Simulation summary

According to r2SCAN+rVV10, a single Al adatom at a B step (with a triangular microfacet) of Ru(0001) (remark: this method missed its lab check on metal adatoms; the slab's magnetism may be an artefact) has an Ead at the lower side of the step edge (isolated-atom reference, negative = stable) of -5.218 eV. At the r2SCAN+rVV10 level, the reaction La-O + H2 → La-H + H-O of one molecule with one La-O bond in La₂O₃ glass (at one 2.41 Å bond picked as typical, with the attacked La bonded to 7 O, and the leaving O to 3 La at angles of 104° and 122° to the bond) (remark: a learned potential made the glass; other bonds change too; includes a lasting rearrangement of the glass) shows a ZPE correction to the energy of the unreacted molecule next to the bond (relative to the free gas and bare glass) of 0.18 eV. At the HSE06 at r2SCAN's lattice level, a N interstitial defect in zinc-blende SiC (3C polytype, charge 0, C2v symmetry) shows a bond length r(N–C) in the defect centre of 1.383 Å. According to r2SCAN with half a core hole, an O atom (neighbours Ga at 1.85 Å (which has 4 O), Ga at 2.08 Å (5 O), In at 2.12 Å (5 O); 2.16 Å from the defect) at an O vacancy (charge +2; the missing O was bonded to 1 In and 3 Ga; nearest metals In at 2.0 Å, Ga at 2.3 Å, Ga at 2.3 Å, Ga at 2.6 Å and Ga at 3.4 Å) in amorphous In-Ga-Zn oxide (In:Ga:Zn = 1:2:1) (remark: such values missed their lab check; a learned potential made the glass; includes a lasting rearrangement of the glass) has an oxygen K-edge absorption threshold shift ΔE relative to the same atom in the absence of the defect of -0.59 eV and a change in oxygen K-edge X-ray absorption centroid energy from that of the same atom without the defect of -0.47 eV. According to HISS, Se on Si's site next to Zn on Si's site in diamond cubic Si (space group Fd-3m) (net spin 1 μB at charge +1 and 0 μB at charge 0) (remark: the carrier changes its orbital on the way; from an extrapolated curve; such barriers missed their lab check, and real ones can be far lower) has a classical electron trapping barrier from configuration-coordinate potential energy curves, defect charge +1 before capture of 1.35 eV and a classical barrier to hole trapping by the defect in charge state 0, from configuration-coordinate curves of 0.00 eV. At the r2SCAN level, the Sc–N complex (Sc_{Hf}–N_{O}) in ordered Hf₀.₅Zr₀.₅O₂ (space group Pc) (polar orthorhombic phase, Hf and Zr in alternate (001) planes, charge +1, at a 3-fold site of O, C1 symmetry, atom: the defect's N, with 1 O, 1 Sc and 1 Zr as neighbours) shows an on-site force constant along the stiffest axis (all other atoms fixed) of 27.9 eV/Å², an intermediate principal value of the onsite force-constant tensor Φii (all other atoms clamped) of 19.8 eV/Å² and an on-site force constant along the softest direction (all other atoms fixed) of 5.58 eV/Å². According to r2SCAN+rVV10, an m-HfO₂ (001) slab in vacuum (P21/c, 6 cation layers) (2×1 cell, bare, doped with 2 Nd for Hf and 1 O vacancy per 53 Å² cell, dopants in the outermost cation layer) (remark: not checked against measurements; includes a lasting rearrangement of the host) has a mean doping-induced bond-vector change in cation layer 1 from the dopant-side face of 0.85 Å, a mean doping-induced bond-vector change in cation layer 2 from the dopant-side face of 0.21 Å, a mean doping-induced bond-vector change in cation layer 3 from the dopant-side face of 0.09 Å, a mean doping-induced bond-vector change in cation layer 4 from the dopant-side face of 0.04 Å, a mean doping-induced bond-vector change in cation layer 5 from the dopant-side face of 0.03 Å and a mean doping-induced bond-vector change in cation layer 6 from the dopant-side face of 0.02 Å. According to r2SCAN+rVV10, the etch step (*CH2)SiF3 + HCl(g) → *CH3 + SiClF3(g) (HCl breaking the last Si-C back bond) on hydroxylated (101) face of α-cristobalite (SiO₂) bearing 4.9 Q³ silanols per nm² (1.63 nm² cell) has a HOMO level of the slab before the etch step (E_vac = 0) of -8.29 eV, an E_LUMO − E_vac of the slab before reaction of -1.57 eV and a Δμ⊥ per cell (initial surface → TS, outward positive) of -0.23 e Å. According to r2SCAN with a full core hole, a hydroxyl's O at interstitial H (charge +1) in a-InGaZnO (In:Ga:Zn = 1:1:2) (remark: such values missed their lab check; a learned potential made the glass; some sites include a lasting rearrangement of the glass) has a site-averaged oxygen K-edge X-ray absorption centroid shift (34 sites, each referenced to the same atom without the defect) of 0.88 eV, a shift of the intensity-weighted mean energy of the oxygen K-edge absorption from the same atom's defect-free value, minimum over 34 sites of 0.33 eV, an O K-edge absorption centroid shift relative to the same atom without the defect, maximum over 34 sites of 1.32 eV, a standard deviation (1σ) of the O K-edge absorption centroid shift over 34 sites of 0.22 eV, an O K-edge absorption centroid shift relative to the same atom without the defect, averaged over the 4 sites coordinated by 1 Ga and 1 Zn of 0.81 eV and an O K-edge absorption centroid shift relative to the same atom without the defect, averaged over the 7 sites coordinated by 2 In and 1 Zn of 0.86 eV. According to PW6B95-D3(BJ)//ωB97X-D3(BJ), the post-reaction complex of the ligand exchange InCl₃ + In(CH₃)₃ → In(CH₃)Cl₂ + In(CH₃)₂Cl in the gas phase (singlet) (remark: not checked against measurements) has an enthalpy relative to the separated reactants at 298 K of -194.1 kJ/mol. According to HSE06 on r2SCAN geometries, an O atom (bonded to 3 Ga; 3.31 Å from the defect) at an O vacancy holding two H (charge 0; as two H on metals; the missing O was bonded to 2 Ga and 2 Zn; nearest metals Ga at 2.2 Å, Ga at 2.4 Å, Zn at 2.5 Å, Zn at 2.6 Å and Ga at 3.6 Å) in amorphous oxide of Ga and Zn in the atomic ratio 2:1 (remark: such values missed their lab check; a learned potential made the glass) has a C_Q(¹⁷O) of 5.64 MHz. According to HISS, a Ge dangling bond (backed by three Ge) with added Cl near the interface of GeO2 on Ge(001) (1.4 Å into the Ge from interface 2) (remark: one site in one model; the site was built around H, so may be tight; a lower structure may be missing; not checked against measurements) has a binding energy Eb referenced to an isolated Cl atom, positive for a bound state, with the defect charge unchanged at 0 of 2.27 eV, a binding energy relative to an isolated Cl atom with the Fermi level at the Ge valence band maximum (positive = bound) of 2.27 eV, an Eb vs. free Cl atom (EF at Ge midgap, positive if bound) of 2.16 eV and a binding energy Eb with respect to a free Cl atom (EF at the Ge CBM, Eb > 0 if bound) of 1.69 eV. According to r2SCAN on r2SCAN+rVV10 geometries, a C atom (in C2H5Zn; bonded to 2 H, C and Zn) of reacted ZnEt2 (split into C2H5Zn (on O) and C2H5 (on Al)) on bare a-Al₂O₃ (coverage 0.90 per nm²) (remark: one small patch, and a learned potential made the glass; other products may be lower) has a Bader charge on C in the ground state of -0.28 e, an atoms-in-molecules (AIM) charge on C with the core vacancy present and its charge counted of -1.14 e and a gain in QTAIM electron population of the adsorbate due to the core hole (exaggerates the charge transfer) of 0.16. At the r2SCAN ΔSCF on r2SCAN+rVV10 geometries level, a surface Al atom (bonded to H and 3 N; 1.9 Å below the adsorbate-free surface's top heavy atom) beside intact adsorbed SiH4 on F/AlN(0001) at θ = 0.75 F per surface Al (coverage 1.00 per nm²) (remark: its lab check passed, but had no case like this; the slab has an unscreened polarization field; a bond of the surface opens) shows an Al 2p3/2 core-level shift from the substrate line (final-state part only) of 0.07 eV. According to binary-encounter-Bethe (BEB) theory on G0W0 levels//ωB97X-D3(BJ), gaseous GeMe(OMe)2 (name: dimethoxo(methyl)germanium) (remark: not checked against measurements) has an incident electron energy at maximum ionization cross section of 76 eV. According to PBE0-D3(BJ)//ωB97X-D3(BJ), the gas-phase protolysis SiH(CH3)3 + CH3C(O)OH → SiH(CH3)2(OC(CH3)(O)) + CH4 has a ΔH of reaction at 298 K of -94.8 kJ/mol.